Computed values

compound, symmetry, system, functional, result
In₄Ga₃PAs₆, "R3m, rhombohedral", "-1.5% [0001] uniaxial strain, lateral dimensions fixed", PET-OMat-S (machine-learned potential), strain energy 2.088 meV per atom; uniaxial stress (tension positive) -1.670 GPa
SnSiGe₂, "P3m1, trigonal", under biaxial strain of +2% in the (0001) plane, PET-MAD-S 1.6 (machine-learned potential), strain energy 8.432 meV per atom; average of the two in-plane principal stresses (tension taken as positive) 2.615 GPa
Ga3AlN4, P-43m, +0.8% biaxial strain in the (001) plane, GFN1-xTB (tight binding), strain energy 0.744 meV per atom; average of the two in-plane principal stresses (tension taken as positive) 1.160 GPa
Zn2PBr, R3m, +3.38% shear strain between [11-20] and [1-100], PBE+D3(BJ), strain energy 2.133 meV per atom; σ_shear 0.908 GPa